Within PBEsol ΔSCF on r²SCAN+rVV10 geometries, a Br atom (bonded to Hf, and to Ti of the surface; one of 4 alike) of intact adsorbed HfBr4 on clean (100) surface of TiN (coverage 0.86 per nm²) (remark: its lab check passed, but had no case like this) is found to have a core-level Br 3d5/2 binding energy (from the Fermi level, calibrated to one measured line) of 69.84 eV.
A Br atom (in Br3Ti; bonded to Ti, and to Si of the surface; one of 2 alike) of reacted TiBr4 (split into Br3Ti (on Si) and Br (on Si)) on clean Si(100)-p(2×2) surface with asymmetric dimers (coverage 0.85 per nm²) was studied in PBEsol ΔSCF on r²SCAN+rVV10 geometries (remark: its lab check passed, but had no case like this; other products may be lower), where its core-level Br 3d5/2 binding energy (from the vacuum level of the adsorbate-free surface, calibrated to one measured line) equals 74.81 eV.
A Br atom (in Br2Si; bonded to Si, and to Ir of the surface) of reacted SiBr4 (split into Br2Si (on Ir) and 2 × Br (on Ir)) on bare Ir(111) surface (coverage 0.98 per nm²) was studied in r²SCAN ΔSCF on r²SCAN+rVV10 geometries (remark: its lab check passed, but had no case like this; other products may be lower), where its core-level Br 3d5/2 binding energy (from the Fermi level, calibrated to one measured line) equals 68.96 eV.
Within HSE06 ΔSCF on r²SCAN+rVV10 geometries, a Br atom (in Br3Hf; bonded to Hf; accepting an H bond from N; one of 2 alike) of reacted HfBr4 (split into Br3Hf (on N) and Br (on Si)) on amorphous Si3N4 with 4.3 NH2 and 4.3 NH per nm² (coverage 0.86 per nm²) (remark: its lab check passed, but had no case like this; one small patch, and a learned potential made the glass; the surface is metastable, as it has a lower form; other products may be lower) is found to have a core-level Br 3d5/2 binding energy (from the vacuum level of the adsorbate-free surface, calibrated to one measured line) of 73.37 eV.
Within PBEsol ΔSCF on r²SCAN+rVV10 geometries, a Br atom (bonded to 3 Cu of the surface) of adsorbed atomic Br on bare Cu(111) surface (coverage 1.14 per nm²) is found to have a core-level Br 3d5/2 binding energy (from the Fermi level, calibrated to one measured line) of 68.81 eV.
A Br atom (in Br2HHfS; bonded to Hf; one of 2 alike) of the adsorbed product of the step O-HfBr3* + H2S → O-HfBr2(SH)* + HBr (earlier: HfBr4 binds at O-H and loses Br as HBr) on α-cristobalite SiO2(101) with 4.9 single silanols per nm² (coverage 0.61 per nm²) was studied in HSE06 ΔSCF on r²SCAN+rVV10 geometries (remark: its lab check passed, but had no case like this; the product may have lower forms), where its core-level Br 3d5/2 binding energy (from the vacuum level of the adsorbate-free surface, calibrated to one measured line) equals 74.85 eV.
Within PBEsol ΔSCF on r²SCAN+rVV10 geometries, a Br atom (bonded to Ti; one of 2 alike) of intact adsorbed TiBr4 on amorphous Al2O3 surface with OH at an areal density of 7.2 nm⁻² (coverage 0.90 per nm²) (remark: its lab check passed, but had no case like this; one small patch, and a learned potential made the glass; the surface is metastable, as it has a lower form; partly dissociated, with a bond stretched by over 18%; a bond of the surface opens) is found to have a core-level Br 3d5/2 binding energy (from the vacuum level of the adsorbate-free surface, calibrated to one measured line) of 73.15 eV.
Within PBEsol ΔSCF on r²SCAN+rVV10 geometries, a Br atom (bonded to H, and to Hf of the surface) of intact adsorbed HBr on bare m-HfO2(-111) surface (coverage 0.76 per nm²) (remark: its lab check passed, but had no case like this; at best metastable, as a reacted form is lower) is found to have a core-level Br 3d5/2 binding energy (from the vacuum level of the adsorbate-free surface, calibrated to one measured line) of 76.80 eV.
A Br atom (bonded to 3 Ru of the surface; one of 2 alike) of reacted Br2 (split into 2 × Br (on Ru)) on Ru(0001), with a quarter layer of O in hcp hollows (2×2) (coverage 0.99 per nm²) was studied in PBEsol ΔSCF on r²SCAN+rVV10 geometries (remark: other products may be lower), where its core-level Br 3d5/2 binding energy (from the Fermi level, calibrated to one measured line) equals 69.04 eV.
Within PBEsol ΔSCF on r²SCAN+rVV10 geometries, a Br atom (bonded to Ti, and to Al of the surface; one of 4 alike) of intact adsorbed TiBr4 on bare NiAl(110) (coverage 1.08 per nm²) (remark: its lab check passed, but had no case like this) is found to have a core-level Br 3d5/2 binding energy (from the Fermi level, calibrated to one measured line) of 69.03 eV.
A Br atom (bonded to Ti of the surface) of reacted HBr (split into Br (on Ti) and H (on Si and Ti)) on bare C54-TiSi2(001) (coverage 0.64 per nm²) was studied in RPBE ΔSCF on r²SCAN+rVV10 geometries (remark: its lab check passed, but had no case like this; the thin slab distorts; the surface is metastable, as it has a lower form; other products may be lower), where its core-level Br 3d5/2 binding energy (from the Fermi level, calibrated to one measured line) equals 68.56 eV.
A Br atom (bonded to Hf; one of 4 alike) of gaseous hafnium tetrabromide (HfBr4) (isolated molecule) was studied in PBEsol ΔSCF on r²SCAN+rVV10 geometries (remark: its lab check passed, but lacked some of these elements), where its core-level Br 3d5/2 binding energy (from the vacuum level, calibrated to one measured line) equals 76.18 eV and its core-level Br 3d5/2 binding-energy shift (relative to Br bonded to H in gaseous HBr) equals -1.18 eV.
Within PBEsol ΔSCF on r²SCAN+rVV10 geometries, a Br atom (bonded to Si, and to Ni of the surface) of intact adsorbed SiBr4 on bare NiSi(010), in the setting Pnma, whose b is the shortest axis (coverage 0.89 per nm²) (remark: its lab check passed, but had no case like this; the thin slab distorts; the surface is metastable, as it has a lower form; at best metastable, as a reacted form is lower) is found to have a core-level Br 3d5/2 binding energy (from the Fermi level, calibrated to one measured line) of 70.42 eV.
Within RPBE ΔSCF on r²SCAN+rVV10 geometries, a Br atom (bonded to 3 Mo of the surface) of reacted HBr (split into Br (on Mo) and H (on Mo)) on Mo(110) surface with a 1/2 ML (2×1) oxygen overlayer in threefold sites (coverage 0.89 per nm²) (remark: other products may be lower) is found to have a core-level Br 3d5/2 binding energy (from the Fermi level, calibrated to one measured line) of 69.23 eV.